Calculated properties

At the r²SCAN level, rhombohedral Ag₃SnSe₃ (R3̄, no. 148) shows an E_form of -0.18 eV/atom.
According to r²SCAN, orthorhombic Hf₃TiIn₄ (Pmna, no. 53) has an E_form of -0.18 eV/atom.
At the r²SCAN level, monoclinic ZnSiP (C2/m, no. 12) shows an E_form of -0.18 eV/atom.
At the r²SCAN level, trigonal La₂AgIn₃ (P3m1, no. 156) shows an E_form of -0.63 eV/atom.
According to r²SCAN, orthorhombic ScFe₆In₆ (Immm, no. 71) has an E_form of -0.04 eV/atom.
According to r²SCAN, cubic Al₄GeS₄ (Pa3̄, no. 205) has an E_form of -0.97 eV/atom.
According to r²SCAN, La2Pt4InSn3 (P-4m2) has an E_form of -0.97 eV/atom.
At the r²SCAN level, orthorhombic MgCu₆Zn₅ (Cmmm, no. 65) shows an E_form of -0.10 eV/atom.
According to r²SCAN, tetragonal TiMnRh₆ (P4/mmm, no. 123) has an E_form of -0.45 eV/atom.
At the r²SCAN+rVV10 level, trigonal Li₂CeI₆ (P3̄1m, no. 162) shows an E_form of -1.33 eV/atom.
According to r²SCAN, Y2IrAuIn4 (Amm2) has an E_form of -0.67 eV/atom.
At the r²SCAN+rVV10 level, triclinic C₁₈H₁₆FN (P1̄, no. 2) shows an E_form of -0.07 eV/atom.
At the r²SCAN level, Fe4NiIr2 (C2/c) shows an E_form of -0.02 eV/atom.
At the r²SCAN level, monoclinic Na₃PtF₇ (Cm, no. 8) shows an E_form of -2.36 eV/atom.
At the r²SCAN level, trigonal SrCa₂N₂ (P3̄m1, no. 164) shows an E_form of -0.82 eV/atom.
According to r²SCAN, trigonal Li₃CaZn₈ (P3m1, no. 156) has an E_form of -0.21 eV/atom.
According to r²SCAN, eta-AuSn₄ (Ccce, no. 68) has an E_form of 0.03 eV/atom. When AuSn4 (phase not stated) is measured, the formation enthalpy is -9.25 kcal/mol (298.15 K).
According to r²SCAN, cubic Mn₂Rh₆B (Fm3̄m, no. 225) has an E_form of -0.32 eV/atom.
At the r²SCAN level, CrP4 (Cc) shows an E_form of -0.32 eV/atom.
According to r²SCAN, orthorhombic PrNiGe (Pnma, no. 62) has an E_form of -0.69 eV/atom.
According to r²SCAN, tetragonal La₅In₄Al (P4/mmm, no. 123) has an E_form of -0.59 eV/atom.
At the r²SCAN+rVV10 level, LaInTe2 (R-3m) shows an E_form of -1.22 eV/atom.
According to r²SCAN, rhombohedral Na₃Ag₃HgCl₈ (R3̄m, no. 166) has an E_form of -1.24 eV/atom.
At the r²SCAN level, orthorhombic KMnUS₃ (Cmcm, no. 63) shows an E_form of -1.58 eV/atom.